Calculated properties

| Formula | Symmetry | Case | Theory | Remark | Result | experiment |
|---|---|---|---|---|---|---|
| Li4AgF5 | C2/m | ε_biax = +0.75% in the (001) plane | PBEsol | doubtful | hole conductivity effective mass (directional harmonic mean) 7.001 m_e | - |
| L12 YAl3 | - | - | PBE | without LO-TO splitting | highest-frequency Γ mode without LO–TO splitting 295 1/cm | - |
| PbCd2Se3 | P-3m1 | - | PBE | - | VRH shear modulus G 24.61 GPa; Young's modulus (Voigt–Reuss–Hill average) 64.30 GPa; c11 86.60 GPa; c12 39.16 GPa; c13 40.55 GPa; c33 85.09 GPa | - |
| Cs2SnBr6 | Fm-3m | - | r²SCAN+SOC | without LO-TO splitting | highest-frequency Γ mode without LO–TO splitting 207 1/cm | highest zone-centre phonon = 222 cm⁻¹ (298 K, nu3 (t1u) mode) |